First-principles data

We ran MS1 on Sc2ZrNiAu2Al3(010) surface (space group Amm2, no. 38) (18.7 Å film) and found that its electronic density of states near the Fermi level (within about 0.2 eV) is 0.588 states/eV per atom.